Computed values

According to r2SCAN+rVV10, tetragonal AgZnAuSiTe<sub>4</sub> (space group I-4, No. 82) has a shear modulus of 19 GPa and a Young's modulus of 50 GPa.
According to r2SCAN+rVV10, tetragonal CsSbAs (space group I-4, No. 82) has a formation energy of -0.44 eV per atom.
According to r2SCAN, monoclinic lanthanum tantalum oxide LaTaO<sub>4</sub> (space group P2<sub>1</sub>/c, No. 14) has a formation energy of -3.52 eV per atom.
According to r2SCAN, tetragonal MgMnTeO<sub>6</sub> (space group P4<sub>2</sub>nm, No. 102) (temperature: 300) has a share of the heat-carrying phonons' scattering that is by four-phonon collisions at 300 K by the Boltzmann equation in r2SCAN of 2.9 % and a free path beyond which half of the heat is carried at 300 K by the Boltzmann equation in r2SCAN of 101.0 nm.